HgMn3O7 [R-3] by r²SCAN+U -> effective density of valence states at 300 K 9.1e+20 per cm³, distance to the next valence band of its spin 0.00 eV, distance to the valence top of the other spin 0.43 eV